Calculated properties

amorphous In-Ga oxide (In:Ga = 3:1), In atom (bonded to 6 O; 3.96 Å from the defect) at interstitial H (charge -1; as H on metal; nearest metals Ga at 1.7 Å, In at 2.0 Å, Ga at 2.6 Å, In at 3.6 Å and Ga at 3.7 Å) by r2SCAN (remark: not checked against measurements; a learned potential made the glass; usually not the lowest form at this charge; without the cell's charged background, about 0.2 eV higher per unit of positive charge; with the core hole its sign may differ) -> initial-state In 1s binding energy relative to the average for indium in the defect-free film -0.41 eV, initial-state In 1s core-level binding energy shift relative to the same atom in the defect-free structure 0.01 eV
clean Au(111) single-crystal surface, ordered monolayer of the carboxylic acid C13H10O2 (R-COOH → RCOO* + ½ H2, R = biphenyl-4-yl), packing density 3.43 molecules/nm², 1 per supercell by r2SCAN+rVV10 on rev-vdW-DF2 geometries (remark: not checked against measurements; without the herringbone reconstruction) -> per-molecule reaction energy ΔE_r (from the uncoated surface and gaseous reactant, ΔE_r < 0 favorable) -0.44 eV, work function Φ of the uncoated substrate 5.28 eV
surface reaction SiH2I2_ad → SiHI2_ad + H_ad on Si-terminated MoSi2(112) (tetragonal phase) in the presence of 6.5 coadsorbed Br per nm², slab area 1.24 × 10⁻¹⁴ cm² per cell by harmonic transition-state theory on RPBE//rev-vdW-DF2 (remark: the layer has a lower arrangement that the search missed; the surface itself rearranges; the layer rearranges into a higher form than its reference, and a lower one may exist) -> decadic logarithm of the reactive sticking coefficient at 300 °C in the absence of blocking by the layer -28.5
thermal ALD of NiSi on Ni/Si-terminated NiSi(010) (axes b < a < c) from Ni(Me-amd)2, then SiH3CH3, doses: 10 Pa for 2 s then 100 Pa for 10 s, with 5 s purges, Me-amd: N,N'-dimethylacetamidinate by a mean-field microkinetic model on optB88-vdW//rev-vdW-DF2 (worse than guessing on published processes) (remark: this model missed its lab check; growth from the precursor alone may be false; the precursor already loosens a ligand as it lands; the model has no sink for the precursor's carbon, so any that stays limits growth; saturation is unsure, as dense layers rebuild the surface; unlimited, CVD-like growth from an endless supply of gas, with solid C favoured; the amount may depend on the film's assumed reach) -> net Ni growth per cycle at 300 °C 140 atoms/nm², net Si growth per cycle at 300 °C 140 atoms/nm²
[Ce(C6H12NO4)(H2O)4]²⁺(aq), dodecahedral, doublet, ligand bound by 2 alcohol OH, 1 amine N and 1 carboxyl O, protonated at coordinated alcohol O ×2; ligand, in any protonation state: bicinate by B3LYP-D4/C-PCM with 12 explicit outer waters -> average bond distance between Ce and the carboxyl O of the ligand 2.442 angstrom, average cerium–alcohol OH bond length 2.561 angstrom, d_av(Ce–N_amine) 2.792 angstrom, d_avg(Ce–OH₂) 2.570 angstrom, number of solute–H···OH₂ hydrogen bonds to the outer waters 10, number of hydrogen bonds accepted from outer-sphere water molecules 4
monoclinic hafnium oxide in P2_1/c, Lu-Sc pair (Lu_Hf–Sc_Hf), charge -1, spin 1/2, about C1 symmetry, nucleus: Hf with 7 O at 2.04 to 2.23 Å, 2.2 Å from the atom with the most spin by PBEsol on HSE06 geometries (remark: this charge is never the stable one; the isotropic part lacks core polarization) -> Hf-177 isotropic HFCC -12.7 MHz, ¹⁷⁷Hf dipolar HFC A_dip (A∥ = A_iso + 2A_dip) -0.38 MHz
rutile GeO2 in P42/mnm, W on Ge's site, charge +2, no free-carrier scattering, 1e20 defects/cm³, averaged over directions by PBEsol (partly with r2SCAN force constants) + T-matrix and Boltzmann transport (remark: the same calculation in r2SCAN missed its lab check on dopants that give free carriers; the defect's scattering is probably a little low; rough, as a distortion around the defect is nearly unstable) -> reduction in lattice thermal conductivity at 300 K 30 %, 300 K thermal resistivity rise due to defects 9.7 m K/kW
substitution of C2H3N3 for H2O in aqueous [Fe(C2H3N3)(H2O)5]²⁺ to form [Fe(C2H3N3)2(H2O)4]²⁺, ligand, in any protonation state: 1,2,4-triazole by r2SCAN-D4/SMD//B3LYP-D4 with no outer waters (remark: the same calculation in ωB97M-V/SMD missed its lab check; the method's mean absolute error on like measurements is 10.1 log units) -> log stability constant (log₁₀ K) at 25 °C -2.0
Ga2O3 in the amorphous phase, Ga atom (neighbours O at 1.86, 1.99, 2.02 and 2.03 Å; nearest metal Ga at 2.92 Å; 1.67 Å from the defect) with the most spin in its sphere at an O vacancy holding one H (charge 0; as H on metal; the missing O was bonded to 3 Ga; nearest metals Ga at 1.5 Å, Ga at 1.7 Å, Ga at 2.7 Å, Ga at 2.8 Å and Ga at 3.4 Å) by HSE06 on r2SCAN geometries (remark: not checked against measurements; a learned potential made the glass; this method's Ga and In couplings were 30 to 70% too small in two measured radicals; the isotropic part lacks core polarization; this form is never the stable one in HSE06) -> ⁶⁹Ga isotropic hyperfine coupling constant 2502 MHz, gallium-69 principal hyperfine value of least magnitude 2434 MHz, ⁶⁹Ga hyperfine tensor eigenvalue of second-largest magnitude 2435 MHz, principal value of A(⁶⁹Ga) with the largest magnitude 2639 MHz
short-circuited capacitor of tetragonal P4mm PbZr0.5Ti0.5O3(001) with TiC(001) electrodes, 17 cation planes thick, ending in PbO, ordered alloy, rock-salt TiC strained to fit the film, abrupt single-domain model by r2SCAN+rVV10 (remark: not checked against measurements; the electrode is strained by up to 7.7%; a band edge is near the Fermi level in r2SCAN+rVV10, so carriers may spill into the film) -> thickness-direction zero-field polarization of the structure midway through the film 74.5 μC cm⁻², displacement field D in the middle of the film 72.2 μC cm⁻²
α-cristobalite SiO2(101) slab bearing 4.9 single silanols (≡Si-OH) per square nanometer of surface, band of the C-C stretch of CH bonded to two C and Hf (the lower in wavenumber of 2 such; 2 modes per cell) at the reacting site after the step O-H* + HfCp2Cl2 → O-Hf(C5H5)2Cl* + HCl, computational cell 1.6 nm² in area by rev-vdW-DF2 (remark: not checked against measurements; the product may have lower forms) -> infrared band strength per cell for out-of-plane polarisation 1.6 km/mol
dissociation of adsorbed SiH4 to adsorbed SiH3 and H on Ir(211) with 1.6 preadsorbed acetylacetonate ligands per nm², 1.82 nm² cell, acac: acetylacetonate by rev-vdW-DF2 (remark: the layer has a lower arrangement that the search missed; counts from the reactant's rearranged layer; the search may have missed a lower arrangement of the layer; the saddle is mainly another motion than the bond's breaking; further bonds break past the saddle) -> breaking Si-H bond distance at the TS 1.53 angstrom, absolute value of the transition-state imaginary frequency, frozen slab 72 cm^-1, Bader charge on the adsorbate in the transition state (net) 0.03 e, ZPE correction to E_a,fwd -0.01 eV
iodine-doped CdTe (F-43m) with a dopant concentration of 9.0×10²⁰ atoms/cm³ (6.25% of the tellurium replaced), periodic doping, neutral charge state, lattice vectors held at pristine r2SCAN+rVV10 values, SOC off by TASK on r2SCAN geometries (remark: not checked against measurements) -> calculated energy gap of the pure host crystal 1.981 eV
magnesium-doped Hf0.5Zr0.5O2, monoclinic P21/c polymorph, 6.25% cation-site substitution, 3.12% of O sites vacant as compensation, epitaxially strained to the (001) plane of the polar phase at 0% biaxial strain, in its own lowest-energy orientation, single Hf15Zr15Mg2O62 SQS by LDA (remark: not checked against measurements) -> total energy relative to the ferroelectric orthorhombic (Pca2_1) film -36.7 meV per formula unit
reaction Al(C2H5)(MeCp)* → Al(MeCp)* + C2H5* on Al-terminated D023-ZrAl3(110) by RPBE//rev-vdW-DF2 (remark: this method puts whole depositions too far uphill) -> reaction energy with each species adsorbed separately -0.37 eV
ordered Hf0.5Zr0.5O2 in Pc, Al-La pair (Al_Hf–La_Zr), polar orthorhombic phase, Hf and Zr in alternate (001) planes, charge -1, spin 1/2, about C1 symmetry, nucleus: Al with 5 O at 1.84 to 1.98 Å, part of the defect, 1.87 Å from the atom with the most spin by DD-PBE0 on HSE06 geometries (remark: this charge is never the stable one; the isotropic part lacks core polarization) -> ²⁷Al isotropic hyperfine coupling constant -9.85 MHz, b(²⁷Al) = (A_∥ − A_iso)/2 1.02 MHz